Relaxed structures from a DFT study of the reaction SiH3CH3(g) → SiH2CH3* + H* (dissociative adsorption) at the two atoms of one dimer (bare Si and bare Si) on clean Si(001)-2×1

They can include metastable forms and reference structures, such as a clean host or a free molecule. Learned potentials proposed many of the starting structures, and made any amorphous part.

A slab (CH38Si113), relaxed in r2SCAN+rVV10 with the first 64 atoms held:
152
Lattice="15.3748 0 0 0 15.3748 0 0 0 27.5" pbc="T T F"
H 1.922 0.789 6
H 5.766 0.789 6
H 9.609 0.789 6
H 13.453 0.789 6
H 1.922 3.055 6
H 5.766 3.055 6
H 9.609 3.055 6
H 13.453 3.055 6
H 1.922 4.633 6
H 5.766 4.633 6
H 9.609 4.633 6
H 13.453 4.633 6
H 1.922 6.899 6
H 5.766 6.899 6
H 9.609 6.899 6
H 13.453 6.899 6
H 1.922 8.476 6
H 5.766 8.476 6
H 9.609 8.476 6
H 13.453 8.476 6
H 1.922 10.742 6
H 5.766 10.742 6
H 9.609 10.742 6
H 13.453 10.742 6
H 1.922 12.32 6
H 5.766 12.32 6
H 9.609 12.32 6
H 13.453 12.32 6
H 1.922 14.586 6
H 5.766 14.586 6
H 9.609 14.586 6
H 13.453 14.586 6
Si 1.922 1.922 6.968
Si 5.766 1.922 6.968
Si 9.609 1.922 6.968
Si 13.453 1.922 6.968
Si 1.922 5.766 6.968
Si 5.766 5.766 6.968
Si 9.609 5.766 6.968
Si 13.453 5.766 6.968
Si 1.922 9.609 6.968
Si 5.766 9.609 6.968
Si 9.609 9.609 6.968
Si 13.453 9.609 6.968
Si 1.922 13.453 6.968
Si 5.766 13.453 6.968
Si 9.609 13.453 6.968
Si 13.453 13.453 6.968
Si 0 1.922 8.327
Si 3.844 1.922 8.327
Si 7.687 1.922 8.327
Si 11.531 1.922 8.327
Si 0 5.766 8.327
Si 3.844 5.766 8.327
Si 7.687 5.766 8.327
Si 11.531 5.766 8.327
Si 0 9.609 8.327
Si 3.844 9.609 8.327
Si 7.687 9.609 8.327
Si 11.531 9.609 8.327
Si 0 13.453 8.327
Si 3.844 13.453 8.327
Si 7.687 13.453 8.327
Si 11.531 13.453 8.327
Si 3.879 0 9.693
Si 7.65 0 9.693
Si 11.572 0 9.675
Si 15.328 0 9.674
Si 3.889 3.844 9.675
Si 7.647 3.844 9.677
Si 11.566 3.843 9.694
Si 15.337 3.843 9.693
Si 3.88 7.687 9.693
Si 7.651 7.688 9.693
Si 11.575 7.687 9.672
Si 15.33 7.687 9.674
Si 3.89 11.531 9.674
Si 7.647 11.53 9.676
Si 11.569 11.532 9.692
Si 15.339 11.531 9.693
Si 9.623 0.002 10.943
Si 1.939 3.843 10.939
Si 9.595 3.846 10.947
Si 1.904 7.687 10.94
Si 9.627 7.688 10.938
Si 1.94 11.529 10.939
Si 9.598 11.531 10.943
Si 1.903 15.373 10.94
Si 13.45 0 11.126
Si 5.768 3.846 11.128
Si 13.451 7.688 11.124
Si 5.768 11.529 11.127
Si 5.764 0 11.157
Si 13.451 3.844 11.157
Si 5.765 7.687 11.157
Si 13.453 11.531 11.156
Si 1.918 1.92 12.265
Si 9.606 1.922 12.272
Si 1.918 5.765 12.266
Si 9.606 5.768 12.266
Si 1.922 9.608 12.268
Si 9.611 9.61 12.263
Si 1.921 13.451 12.267
Si 9.608 13.455 12.268
Si 5.765 1.936 12.549
Si 13.448 1.908 12.55
Si 13.444 5.78 12.547
Si 13.447 9.596 12.548
Si 5.764 13.439 12.548
Si 13.449 13.466 12.549
Si 5.771 5.754 12.554
Si 5.769 9.62 12.552
Si 0.101 1.805 13.8
Si 11.421 1.813 13.806
Si 3.736 2.032 13.798
Si 7.788 2.038 13.806
Si 3.737 5.654 13.797
Si 7.81 5.668 13.789
Si 0.099 5.878 13.798
Si 11.418 5.89 13.801
Si 0.102 9.494 13.8
Si 11.421 9.486 13.802
Si 3.739 9.721 13.802
Si 7.812 9.709 13.779
Si 3.737 13.338 13.801
Si 7.791 13.343 13.801
Si 0.103 13.563 13.8
Si 11.421 13.565 13.804
Si 8.663 0.003 14.536
Si 0.971 3.842 14.529
Si 10.548 3.854 14.527
Si 2.861 7.687 14.533
Si 0.977 11.528 14.533
Si 10.552 11.523 14.523
Si 2.862 15.373 14.531
Si 8.596 7.69 14.701
Si 8.328 11.523 15.237
Si 10.885 0.001 15.26
Si 3.194 3.842 15.25
Si 8.327 3.855 15.251
Si 0.637 7.685 15.259
Si 10.923 7.689 15.295
Si 3.201 11.53 15.262
Si 0.64 15.372 15.259
H 7.737 7.77 16.23
Si 8.131 7.551 17.73
H 8.91 6.299 17.765
H 9.945 9.208 17.874
H 8.369 9.951 18.211
H 6.778 7.36 18.305
C 8.983 9.063 18.366
H 9.159 8.943 19.439
